Calculated properties

gas-phase reaction Al(EtCp)(CH3)2 → Al(CH3)2 + EtCp
functional: RPBE//PBE0-D3(BJ)
remark: not checked against measurements
enthalpy of reaction at 298 K: 255.5 kJ/mol

CH4 on the fluorinated (111) surface of bixbyite In2O3 carrying 3.4 bridging F atoms per nm², coverage 0.56 × 10¹⁴ cm⁻², molecular state
functional: ωB97M-V//r2SCAN+rVV10
remark: not checked against measurements
adsorbate binding energy Eb (more negative = stronger binding): -0.31 eV

polar orthorhombic ZrO2, Si on the Zr site (Si_Zr)
functional: DD-RSH-CAM
ε(0/2−) − Ev: 5.52 eV
Ec − ε(0/2−): 0.95 eV

Ge (Fd-3m), Sn on Ge's site at the 30° Shockley partial, Burgers vector 1/6⟨112⟩, line along ⟨110⟩, glide plane (111), core structure: glide set, with its core atoms paired along the line, one defect per 16.1 Å of line
functional: DFT (r2SCAN)
remark: this method missed its lab check in Si
defect–dislocation binding energy for q = 0, positive for attraction: 0.24 eV

the reaction CCC* → C2* + C* on Ir(111)
functional: harmonic transition-state theory on optB88-vdW//rev-vdW-DF2
remark: the same calculation in rev-vdW-DF2 missed its lab check on barriers
log10 of the forward rate coefficient in s⁻¹ at 200 °C: 2.4
log10 of the forward rate coefficient in s⁻¹ at 300 °C: 4.3
log10 of the forward rate coefficient in s⁻¹ at 400 °C: 5.6
log10 of the reverse rate constant in s⁻¹ at 300 °C, per site at unit coverages: 1.0

amorphous InGaZnO4 cooled from the melt at 270 K/ps, O atom (bonded to 3 Ga and 1 Zn; to 3 Ga without the defect; 3.06 Å from the defect) at an O vacancy holding two H (charge +2; as one H on metal and a hydroxyl; the missing O was bonded to 3 Zn; nearest metals Zn at 1.8 Å, Zn at 2.2 Å, Zn at 2.5 Å, Zn at 3.2 Å and In at 3.7 Å)
functional: HSE06 on r2SCAN geometries
remark: such values missed their lab check; a learned potential made the glass
¹⁷O quadrupolar coupling constant C_Q: 3.03 MHz

N substituting for O at the 180° domain wall on (010) in ferroelectric orthorhombic (Pca2_1) Hf0.5Zr0.5O2, with the tetragonal pattern reversed and the polar layers in register, which is locally Pbca, cations ordered in planes that alternate along c, at +1% biaxial strain across the polar axis, charge -1, defect at (0.25, 0.75, 0.25) of the non-polar parent's cell, 3-fold O site, one defect per 53 Å² of wall
functional: PBEsol on r2SCAN+rVV10 geometries
remark: not checked against measurements; uncorrected for its images' field, which can attract the wall
binding energy of the defect to the domain wall, positive for attraction: 0.056 eV
abs(ΔE) between the two domains: 0.000 eV

gaseous Zr(NEt2)⁺, triplet, rearranged, cation of: (diethylamido)zirconium
functional: ωB97X-D3(BJ)
Hirshfeld atomic charge of Zr: 0.80 e
unpaired spin population on zirconium from Hirshfeld analysis: 1.91

Cl-covered Si(001)-2×1, reaction GeH4(g) + Cl* → H* + GeH3Cl(g) (exchange with a surface group; the two bonds swap partners) at a surface Ge atom next to Si, 2.36 nm² cell
functional: ωB97M-V//r2SCAN+rVV10
remark: not checked against measurements
adsorption energy of the reactant before it reacts (negative values mean binding): -0.16 eV
net reaction energy including product desorption, from separated reactants to separated products: -0.02 eV
reaction energy from separated reactants to adsorbed products, before desorption: -0.15 eV
desorption energy of the gaseous product: 0.13 eV

otherwise H-covered Si(110), band of the Si-H stretch of SiH bonded to three Si (3 modes per cell) at the reacting site before the step SiH2Cl* → SiH* + HCl(g) (at two bonded surface atoms (Si-SiH2Cl and Si-H)), 1.3 nm² cell
functional: DFT (PBEsol)
remark: not checked against measurements
absolute IR intensity A per cell (E-field perpendicular to the surface): 19 km/mol

gas-phase dissociative electron attachment e⁻ + Ni(MeCp)F → NiF⁻ + MeCp
functional: PBE0-D3(BJ)//ωB97X-D3(BJ)
remark: not checked against measurements; a ground state's spin is unsure
thermochemical reaction threshold ΔE(0 K): 2.11 eV

amorphous Ga-Zn oxide (Ga:Zn = 1:5), O atom (neighbours Zn at 1.82 Å (which has 3 O), Zn at 1.94 Å (4 O), Zn at 1.94 Å (4 O); 3.07 Å from the defect) at an O vacancy holding one H (charge 0; as H on metal; the missing O was bonded to 1 Ga and 3 Zn; nearest metals Ga at 1.7 Å, Zn at 2.1 Å, Zn at 2.1 Å, Zn at 2.5 Å and Ga at 3.2 Å)
functional: DFT (r2SCAN)
remark: not checked against measurements; a learned potential made the glass; this form is never the stable one in HSE06
¹⁷O Fermi contact term: -34.7 MHz
¹⁷O hyperfine principal value (smallest in magnitude): -24.7 MHz
principal ¹⁷O hyperfine coupling constant of intermediate magnitude: -24.9 MHz
largest-magnitude principal value of the ¹⁷O hyperfine tensor: -54.5 MHz

the Zr adatom on Al/Zr-terminated CrB-type ZrAl(001), ideal cut
functional: RPBE + transition-state theory with r2SCAN vibrations
remark: the same calculation in r2SCAN missed its lab check on pure metals' adatoms; its lowest form is Zr on Al's site plus Al adatom; a lower path may exist; uses lower magnetic states in which it wasn't relaxed; this ideal face wouldn't be stable in equilibrium
base-10 logarithm of the defect diffusion coefficient (cm²/s) across [100] at 300 °C: -19.3

glassy Ga2O3, reaction Ga-O + H2O → Ga-OH + H-O of one molecule with one Ga-O bond, averaged over 3 representative bonds
functional: rev-vdW-DF2 on r2SCAN+rVV10 geometries
remark: the same calculation in r2SCAN+rVV10 missed its lab check on reaction energies; a learned potential made the glass; the search is unsure in glasses with a metal; many such bonds gave no path; at some sites the attacked bond doesn't fully break
energy of reaction from the separated gas molecule and glass, negative when energetically favored: -0.08 eV

ionizing collision of an electron with a free HfO(OH) molecule producing Hf(OH) + O⁺ + 2e
functional: PBE0-D3(BJ)//ωB97X-D3(BJ)
remark: not checked against measurements
thermochemical reaction threshold ΔE(0 K): 21.22 eV

baddeleyite-type HfO2, vanadium on the Hf site, lowest formation energy configuration for each q
functional: DFT (r2SCAN)
remark: not checked against measurements
defect relaxation volume for q = 0: -5.6 Å3

HfO2 (Pbcn, SG 60) with lutetium at 6.25% of cation sites, charge neutrality being kept by oxygen vacancies at 1.56% of oxygen sites, fully relaxed, single Hf30Lu2O63 SQS
functional: HSE06 on r2SCAN+rVV10 geometries
remark: not checked against measurements
shift of the highest occupied level from its position in the polar Pca2_1 phase, using anion alignment: -0.31 eV
conduction-band offset relative to the polar Pca21 phase (anion-aligned): -0.08 eV

amorphous indium gallium zinc oxide with an atomic ratio of In:Ga:Zn = 3:1:2, Zn atom (bonded to 4 O; 3.82 Å from the defect) at interstitial H (charge -1; as a hydroxyl; nearest metals In at 2.6 Å, In at 2.6 Å, Ga at 2.7 Å, Zn at 2.8 Å and In at 3.1 Å)
functional: DFT (r2SCAN)
remark: such values missed their lab check; a learned potential made the glass; it may ionize in a larger cell; metals trap two of the electrons, and in HSE06 such forms are almost never as stable as charge +1
nuclear quadrupole coupling constant C_Q of ⁶⁷Zn: 21.3 MHz
electric field gradient asymmetry parameter: 0.51

step in which adsorbed CCHCHCHCHCC and adsorbed O react to give adsorbed CCCHCHCHCC and adsorbed OH on Mo(110)
functional: optB88-vdW//rev-vdW-DF2
remark: not checked against measurements
reaction energy at infinite separation of the adsorbed species: 0.96 eV

zinc-blende GaAs, P on the Ga site (P_Ga), charge +1, spin 1/2, about C3v symmetry, nucleus: As with 4 Ga at 2.45 to 2.46 Å, 3.99 Å from the atom with the most spin, mean of 6 alike
functional: r2SCAN on HSE06 geometries
quadrupole coupling constant e²qQ/h of ⁷⁵As: 9.29 MHz
Voronoi spin population of the atom: 0.012 electrons

L12 ScPd3 (Pm-3m)
functional: PBEsol + Boltzmann transport
remark: the same calculation in r2SCAN missed its lab check
electron mean free path at 295 K, ρλ/ρph: 9.78 nm
λe (current-weighted, T = 295 K): 14.7 nm

pair of neutral Pt atoms in vacuum, lowest-energy state found, classical scattering from the repulsive branch, as a function of c.m. collision energy
functional: scalar-relativistic MP2
remark: not checked against measurements
diffusion cross section at 100 eV: 5.55 Å²
diffusion cross section at 300 eV: 3.77 Å²

a single W adatom at a close-packed step of Cu(100)
functional: DFT (PBEsol)
remark: the adatom is metastable, as it's lower once it enters or rearranges the surface; functionals disagree on its spin
energy at the lower step edge relative to the terrace: -0.815 eV

beta-Si3N4 (P63/m), Os on the Si site (Os_Si), M_tot = 1 μ_B at q = -1, M_tot = 0 μ_B at q = -2, metastable state at q = -2
functional: DD-r2SCAN
remark: one charge is never the lowest (negative U); a lower electronic state was found
ε(−/2−) − Ev: 5.27 eV
Ec − ε(−/2−): 1.68 eV

the gas-phase dissociative ionization e⁻ + NbF2Cl → NbFCl⁺ + F + 2 e⁻
functional: B2GP-PLYP-D3(BJ)//ωB97X-D3(BJ)
remark: not checked against measurements
thermochemical reaction threshold ΔE(0 K): 13.95 eV

gaseous Sc(SiH3)Cp2
functional: ωB97X-D3(BJ)
net dipole moment: 4.23 D

amorphous indium gallium zinc oxide with an atomic ratio of In:Ga:Zn = 10:1:1, In atom (bonded to 6 O; 2.60 Å from the defect) at interstitial H (charge +1; as a hydroxyl; nearest metals In at 2.6 Å, In at 2.6 Å, Ga at 2.7 Å, In at 3.1 Å and Zn at 3.2 Å)
functional: DFT (r2SCAN)
remark: such values missed their lab check, which had only other elements; a learned potential made the glass
C_Q(¹¹⁵In): 147 MHz
electric field gradient asymmetry parameter: 0.54

bond scission of adsorbed CH3CH that gives CH3* and CH* on Si-terminated MoSi2(112) with the tetragonal crystal structure
functional: harmonic transition-state theory on optB88-vdW//rev-vdW-DF2
remark: the same calculation in rev-vdW-DF2 missed its lab check on barriers; the surface itself rearranges
log10 of the reverse rate constant in s⁻¹ at 300 °C, per site at unit coverages: -9.9

amorphous SiO2 with a surface OH density of 4.1 nm⁻², C atom (in C4H12N, which has no bond to the surface; bonded to 3 H and C; one of 3 alike) of reacted tBuNH2 (turned into C4H12N (with H from the slab, with no bond to the surface)), adsorption density 0.69 nm⁻²
functional: HSE06 ΔSCF on r2SCAN+rVV10 geometries
remark: not checked against measurements; one small patch, and a learned potential made the glass; the surface is metastable, as it has a lower form; other products may be lower
core-level C 1s binding-energy shift (relative to C bonded to 3 H and C in gaseous tBuNH2): 0.44 eV

amorphous indium gallium zinc oxide with an atomic ratio of In:Ga:Zn = 5:1:6, O atom (bonded to 1 In, 1 Ga and 2 Zn; 3.28 Å from the defect) at interstitial H (charge -1; as H on metal; nearest metals Zn at 1.6 Å, Zn at 1.7 Å, In at 2.7 Å, In at 3.4 Å and Ga at 3.6 Å)
functional: HSE06 on r2SCAN geometries
remark: such values missed their lab check; a learned potential made the glass; usually not the lowest form at this charge; includes a lasting rearrangement of the glass
¹⁷O quadrupolar coupling constant C_Q: 3.95 MHz

Sc on Mo's site in free-standing monolayer 2H-MoS2
functional: dielectric-dependent range-separated hybrid r2SCAN
remark: such values missed their lab check
ε(+/0) − Ev: 0.27 eV
Ec − ε(+/0): 2.48 eV
vacuum-aligned ε(+1/0): -6.38 eV
ε(0/−) − Ev: 1.29 eV
Ec − ε(0/−): 1.46 eV
vacuum-aligned ε(0/-1): -5.36 eV

CoCl2(ads) → CoCl(ads) + Cl(ads) on Si-terminated CoSi2(111)
functional: r2SCAN+rVV10//rev-vdW-DF2
remark: this method puts whole depositions too far uphill
reaction energy at infinite separation of the adsorbed species: -0.07 eV